Simulation summary

Si-site Al (AlSi) in cubic Ir₇Sc₄Si₆ (space group Im3̄m) (sublattice concentration 1/12) was studied in GGA-PBEsol, where its DOS near E_F (about ±0.4 eV) equals 0.450 states/eV per atom. A neutral Zn vacancy (site 2 of 4) in MgZn4O5 (space group R3m) (30-atom cell, from the pure elements) was studied in GGA-PBEsol, where its formation enthalpy equals 5.52 eV. Bi2FeRuO6 (space group R3) was studied in GGA-PBEsol (remark: doubtful: it includes the strain energy of another functional's geometry), where its ΔE_f equals -1.09 eV/atom. SnSiO4 (space group C2221) was studied in SevenNet-l3i5+D3(BJ) (machine-learned potential), where its bulk modulus B_0 equals 15 GPa. The (11-20) surface of Zn4S3Se (space group P3m1) (9.5 Å film) was studied in HSE06@PBE, where its calculated minimum direct band gap equals 3.561 eV. Within HSE06@PBE, a 2D form of orthorhombic ordered W₀.₅Mo₀.₅O₃ (space group Pmn2₁) (layer count 2) is found to have an EA of 7.15 eV. Measurements on Fe2O3 (R-3c) find a mean surface energy of 1.35 J/m² (300 K). The (0001) surface plane of rhombohedral iron sesquioxide (Fe₂O₃) (space group R3̄c) (6.6-Å-thick slab) was studied in LDA (remark: doubtful: it includes the strain energy of another functional's geometry), where its specific surface energy equals 1.93 J m-2. Within LDA, CoNi3Si8 (space group Cmmm) is found to have a DOS near E_F (about ±0.4 eV) of 0.186 states/eV per atom. FeCoNi (space group I4mm) was studied in WC (remark: doubtful: it includes the strain energy of another functional's geometry), where its ΔE_f equals 0.00 eV/atom. A 2D form of rhombohedral GeCrTe₃ (space group R3̄) (1-layer-thick film) was studied in LDA, where its EA equals 4.89 eV. a rhombohedral Zn₃HgCdS₅(112̄0) slab (space group R3m) (7.8-Å-thick slab) was studied in PET-OMat-S (machine-learned potential), where its specific surface energy equals 0.26 J m-2. Within GGA-PBEsol, Cl substituting for Br in rock-salt LiBr (space group Fm-3m) (1 in 16) is found to have a substitutional energy of -0.34 eV.